Computed values

the (010) orthorhombic CuC₂N₃ surface (Cmcm) was studied in r2SCAN+rVV10, where its surface energy equals 0.2 J/m². the (010) orthorhombic InF₃ surface (Cmcm) was studied in r²SCAN, where its surface energy equals 0.5 J/m². Within r²SCAN, the (111̄) monoclinic Fe₂CoAl₈ surface (C2/m) is found to have a surface energy of 1.6 J/m². the (321) cubic Er₄Pd₃Cu surface (Im3̄m) was studied in r²SCAN, where its surface energy equals 1.2 J/m².